formula & symmetry & system & theory & remark & result \\
\hline
MgAgIn intermetallic & No. 216 & - & optPBE-vdW & - & E_form -0.10 eV atom⁻¹ \\
cesium gallium bromide (Cs₄GaBr₅) & No. 79 & - & PBEsol & - & lowest optical phonon frequency at Γ (imaginary shown as negative) 27.46 1/cm; mean clamped-ion dielectric constant 3.031; polarization-averaged long-wavelength refractive index 1.741; ne − no -0.026 \\
MgSc2SeSTe2 & P1 & - & PBEsol & - & K0 20 GPa \\
calcium titanium nickel arsenide (CaTiNiAs₂) & No. 119 & - & HSE06 & doubtful & calculated minimum vertical band gap 0.637 eV \\
ordered Mg₀.₅Cd₀.₅S & No. 156 & -2% uniaxial strain along [1-100] & PBEsol & - & calculated minimum vertical band gap 1.812 eV \\
CuHg₂AlTeS₃ & No. 1 & - & PBEsol & - & E_form -0.42 eV atom⁻¹ \\
PbSiGe2 & C2/m & - & LDA & without LO-TO splitting & maximum zone-center phonon frequency (no LO-TO splitting) 381 1/cm \\
B₃Al₂P₄As & No. 160 & - & PET-MAD-S 1.6 (machine-learned potential) & - & K0 108 GPa \\